Simulation summary

| compound | symmetry | system | functional | remark | surface formation energy [J m-2] |
|---|---|---|---|---|---|
| HfCoNi4 | F-43m | (110) surface | r²SCAN | - | 2.43 |
| MnFeAl | P63/mmc | (21-30) surface | r²SCAN | perhaps lowered by a distortion | 2.05 |
| (0001)-oriented ZnWN2 surface | P63/mmc, #194 | - | r²SCAN | - | 1.51 |
| CoNi6Ga | P4/mmm | (112) surface | r²SCAN | - | 2.01 |
| (114)-oriented NaCa3Mn8Si8 surface | P4/mmm, #123 | - | GGA-PBEsol | - | 1.51 |
| (101)-oriented CaMnFeNbN4 surface | P-421m, #113 | - | r²SCAN | - | 1.41 |
| Cu2TaIr3S8 | I-42m | (112) surface | r²SCAN | may be polar | 1.04 |
| (010)-oriented K2Na2VMo3O12 surface | Cc, #9 | - | r²SCAN | - | 0.47 |
| (1-12)-oriented Ag2VCO2F6 surface | P-1, #2 | - | r²SCAN | - | 0.12 |
| Ti3NbCo8Al4 | Pm-3m | (110) surface | GGA-PBEsol | - | 2.37 |
| Sr4Ca4Ti3Ge5O24 | P1 | (100) surface | r²SCAN | - | 1.23 |
| (103)-oriented bismuth phosphate surface | I41/a, #88 | - | r²SCAN | - | 0.65 |
| rock-salt CrN | Fm-3m | (100) surface | r²SCAN | - | 1.77 |
| Zn2ScAlS5 | R3m | (10-11) surface | r2SCAN+rVV10 | - | 0.61 |
| (10-1)-oriented Cu7Ge8Sb5S24 surface | P1, #1 | - | r2SCAN+rVV10 | may be polar | 0.44 |
| (101)-oriented Hf2Ta2HgSi surface | F222, #22 | - | r²SCAN | - | 2.05 |
| (101)-oriented TaMnAl surface | Cmcm, #63 | - | r²SCAN | - | 2.38 |
| (11-23)-oriented molybdenum(III) oxide surface | R-3c, #167 | - | r²SCAN | - | 2.16 |
| (123)-oriented CaLu2(NO3)8 surface | I-4, #82 | - | r²SCAN | perhaps lowered by a distortion | 0.14 |
| (120)-oriented VMn2C surface | Pnma, #62 | - | r²SCAN | - | 2.45 |
| (001)-oriented zinc silicate surface | P4122, #91 | - | r²SCAN | - | 1.07 |
| AgGaI4 | I-4 | (101) surface | r²SCAN | may be polar | 0.13 |
| (110)-oriented spinel magnesium thioaluminate surface | - | - | r²SCAN | may be polar | 0.79 |
| Fe7Co3Al10 | P2/m | (212) surface | GGA-PBEsol | - | 2.29 |
| (111)-oriented double perovskite Ba2CaIrO6 surface | - | - | r²SCAN | - | 1.16 |
| RbPO3 | P1 | (100) surface | r²SCAN | - | 0.30 |
| AcAgCdSb2 | P3m1 | (11-20) surface | r2SCAN+rVV10 | - | 0.70 |
| (11-1)-oriented Y6FeNi surface | P21/m, #11 | - | r²SCAN | - | 1.10 |
| (001)-oriented molybdenum monocarbide surface | I41md, #109 | - | r²SCAN | - | 2.96 |
| (0001)-oriented NiCo3Te8 surface | P-3m1, #164 | without spin polarization | r²SCAN | - | 0.15 |
| (011)-oriented InSn2Sb surface | Pmmn, #59 | - | r2SCAN+rVV10 | - | 0.68 |
| (110)-oriented ordered Cs0.5K0.5Cu2F6 surface | I-4m2, #119 | - | r²SCAN | - | 0.50 |